1. MgAu₆Zn₅ in C2/m: r2SCAN DOS within ~0.4 eV of E_F 0.229 states/eV per atom
2. Sc₄AuSe₃ in P2/c: vdW-DF2 DOS within ~0.4 eV of E_F 0.615 states/eV per atom
3. Al8C3N4 in R-3m: HSE06 DOS within ~0.4 eV of E_F 0.065 states/eV per atom
4. Sr₂Zn₄GaSn₃ in P4̄m2: HSE06 DOS within ~0.4 eV of E_F 0.210 states/eV per atom
5. In₄Sn₂GaBi in P4̄m2: r2SCAN DOS within ~0.4 eV of E_F 0.489 states/eV per atom
6. TaNb₇AsP₇ in P2, neutral Nb-site vacancy (site 1 of 5), 32-atom simulation cell: rev-vdW-DF2 DOS within ~0.4 eV of E_F 0.435 states/eV per atom
7. Fe5Sn7 in I4mm, Al substituting for Sn (site 1 of 3), 1 in 21: PBEsol DOS within ~0.4 eV of E_F 0.741 states/eV per atom, spin polarisation near the Fermi level -42.23 %, net spin magnetization integrated over the cell 20.67 μB, largest local magnetic moment (spin contribution) 1.906 μB
8. TaW₃S₄Se₄ in Cm, Cl on the Se site (site 4 of 4), site fraction 1/8: vdW-DF-C09 DOS within ~0.4 eV of E_F 0.180 states/eV per atom
9. CoAg₂Al₂ in R3m, Ni on the Co site, site fraction 1/7: PBEsol DOS within ~0.4 eV of E_F 0.600 states/eV per atom, spin polarisation near the Fermi level -24.36 %, net spin magnetization integrated over the cell 5.458 μB, largest local magnetic moment (spin contribution) 0.967 μB
10. cubic Laves phase TaCr₂, Cd on the Ta site, site fraction 1/8: r2SCAN DOS within ~0.4 eV of E_F 0.753 states/eV per atom
11. Ba₄Pd₄Li₃AgZn₄ in R3m: LDA DOS within ~0.4 eV of E_F 0.525 states/eV per atom
12. V₁₅Mn in Cmmm, W on the vanadium site (site 1 of 7), site fraction 1/30: r2SCAN DOS within ~0.4 eV of E_F 1.401 states/eV per atom
13. NiTeO in P4/nmm: PBEsol DOS within ~0.4 eV of E_F 0.738 states/eV per atom
14. Cu2HgSnS3Te in Cm: PBEsol DOS within ~0.4 eV of E_F 0.144 states/eV per atom
15. 1T-NbSe2 in P-3m1: HSE12s DOS within ~0.4 eV of E_F 0.475 states/eV per atom
16. Ni3N in P6322, Cu substituting for Ni, 1 in 18: r2SCAN DOS within ~0.4 eV of E_F 0.578 states/eV per atom
17. SnGe3Si10 in R3m, neutral Sn-on-Si antisite (site 9 of 10), 42-atom cell: PBEsol DOS within ~0.4 eV of E_F 0.106 states/eV per atom
18. Pt₁₃Ag₃ in P6̄m2: PBEsol DOS within ~0.4 eV of E_F 1.106 states/eV per atom
19. Rh4NiPt3Ge4 in P-43m: optB86b-vdW DOS within ~0.4 eV of E_F 0.421 states/eV per atom, RhPtGe–RhNiGe mixing energy (F4̄3m endmembers as reference) 7.495 meV/atom
20. Ti₃TaNb₂Ru₆ in P3̄m1, neutral Ru-site vacancy (next to 4 Nb and 4 Ti), 36-atom simulation cell: PBEsol DOS within ~0.4 eV of E_F 0.879 states/eV per atom
21. Y₃Cu₂Ga₉ in C2/m, Pb on the Ga site (6-fold site), site fraction 1/18: vdW-DF2 DOS within ~0.4 eV of E_F 0.322 states/eV per atom
22. CaAl₃Ge in P1: LDA DOS within ~0.4 eV of E_F 0.424 states/eV per atom
23. CoPdNi₄ in P4mm: r2SCAN+rVV10 DOS within ~0.4 eV of E_F 1.069 states/eV per atom, spin polarisation near the Fermi level -71.61 %, largest local magnetic moment (spin contribution) 2.058 μB
24. Zr₄C₃P in P6₃/mmc, Ta on the Zr site (6-fold site), site fraction 1/24: r2SCAN DOS within ~0.4 eV of E_F 0.199 states/eV per atom